Simulation summary

GGA-PBE predicts that MgZnSSe [P3m1, trigonal] (under biaxial strain of -2% in the (0001) plane) has a lattice constant a of 3.957 Å, a lattice constant c of 26.84 Å, a density of 3.663 g/cm³, a mean distance to the nearest neighbour of 2.428 Å, a shortest distance from Mg to its first shell of neighbours of 2.434 Å and a longest distance from Mg to its first shell of neighbours of 2.582 Å. MACE-MPA-0 (machine-learned potential) predicts that Pb3GeTeSe3 [Cm] (remark: without LO-TO splitting) has a highest zone-center phonon frequency of 159 cm⁻¹.